{"formula": "Zr2Ir5Sn", "sg": "Pbam, #55", "xc": "r²SCAN", "Zr-4d N(EF) per eV per Zr atom": 0.14, "Ir-5d N(EF) per eV per Ir atom": 0.42, "Sn-5s N(EF) per eV per Sn atom": 0.015, "Sn-5p N(EF) per eV per Sn atom": 0.11}
{"formula": "Hf4MnRu5", "sg": "P4/mmm, #123", "xc": "r²SCAN", "Hf-5d N(EF) per eV per Hf atom": 0.22, "Mn-3d N(EF) per eV per Mn atom": 0.36, "Ru-4d N(EF) per eV per Ru atom": 0.36}
{"formula": "YMg2Pt9", "sg": "R-3m, #166", "xc": "r²SCAN", "Y-4d N(EF) per eV per Y atom": 0.49, "Pt-5d N(EF) per eV per Pt atom": 0.61}
{"formula": "W2MnFe3", "sg": "P63/mmc, #194", "xc": "r²SCAN", "W-5d N(EF) per eV per W atom": 0.66, "Mn-3d N(EF) per eV per Mn atom": 0.54, "Fe-3d N(EF) per eV per Fe atom": 0.79}
{"formula": "Mg2Au3Al5", "sg": "Cmc21", "xc": "r²SCAN", "Au-5d N(EF) per eV per Au atom": 0.058, "Al-3p N(EF) per eV per Al atom": 0.31}
{"formula": "Co8N", "sg": "Fm-3m, #225", "xc": "r²SCAN", "Co-3d N(EF) per eV per Co atom": 0.77, "N-2p N(EF) per eV per N atom": 0.24}
{"formula": "Ba2Ca8Mg", "sg": "P4/mmm, #123", "xc": "r²SCAN", "Ba-5d N(EF) per eV per Ba atom": 1.31, "Ca-3d N(EF) per eV per Ca atom": 0.61}
{"formula": "Cu3Ge", "sg": "Imm2, #44", "xc": "r²SCAN", "Cu-3d N(EF) per eV per Cu atom": 0.085, "Ge-4s N(EF) per eV per Ge atom": 0.085, "Ge-4p N(EF) per eV per Ge atom": 0.30}